DFT results

Q: What does optPBE-vdW give for Mg$_{11}$ScB$_{4}$N$_{12}$ [Cm] (close dopant pair) (remark: doubtful: it includes the strain energy of another functional's geometry)?
A: The E$_{int}$ of the pair (< 0 for attraction) is -0.012 eV.

Task: estimate the DD-r2SCANH result for a neutral arsenic antisite on the phosphorus site (site 1 of 4) in ordered AlP$_{0.8}$As$_{0.2}$ [Cm] (50-atom supercell).
Answer: calculated largest energy gap near the Fermi level 2.489 eV and calculated E$_{LUMO}$ − E$_{HOMO}$ 2.489 eV

Task: estimate the PET-MAD-S 1.6 (machine-learned potential) result for V$_{3}$Rh$_{2}$Pt [P4/mmm].
Answer: compression modulus 221 GPa

Task: estimate the optPBE-vdW result for the (10$\bar{1}$0) surface of MgScNi [P$\bar{6}$2m] (film 12.1 angstroms in thickness).
Answer: work function 3.57 eV

Task: estimate the HSE result for the (1 1 0) surface of zinc-blende beryllium polonide [F$\bar{4}$3m] (film 10.3 angstroms in thickness).
Answer: mean nearest-neighbour distance 2.489 Å, z$_{max}$ − z$_{min}$ of the slab's atomic positions 8.597 Å and shortest interatomic distance d$_{min}$ 2.453 Å

Task: estimate the GGA-PBEsol result for Ti substituting for Ta in Ta4AlGe [P4/mcc] (1 in 16).
Answer: substitution energy -0.37 eV

Q: What does MACE-MPA-0+D3(BJ) (machine-learned potential) give for Mg$_{2}$VI$_{6}$ [C2/m]?
A: The Voigt–Reuss–Hill shear modulus is 10.23 GPa, the Hill Young's modulus E$_{H}$ is 24.62 GPa and the Voigt-Reuss-Hill Poisson ratio ν$_{VRH}$ is 0.204.

Task: estimate the SCAN0 result for Sr$_{2}$AlO$_{3}$H [I4mm].
Answer: calculated largest energy gap near the Fermi level 6.287 eV and calculated E$_{LUMO}$ − E$_{HOMO}$ 6.287 eV

Task: estimate the BEEF-vdW result for the (1 0 0) surface of Lu$_{2}$Cu$_{2}$In [P4/mbm] (film 10.9 angstroms in thickness).
Answer: work function 3.50 eV

Task: estimate the GGA-PBEsol result for a (110) film of HfAgCuIn (about 14 Å thick, with Au for the outermost Ag).
Answer: work function 4.54 eV

Task: estimate the HSE result for the (110) surface of RuH [Fm-3m] (7.0 Å film).
Answer: work function 4.37 eV

Q: What does HSE give for CrPd$_{8}$ [I4/mmm] (remark: not the ground state)?
A: The magnetization M is 0.20 μ_B/atom.